Computed values

| Compound | Symmetry | Method | Total-energy difference E − E_P43212 [meV per atom] |
|---|---|---|---|
| diamond cubic Si | Fd-3m | DFT (LDA) | -126.4 |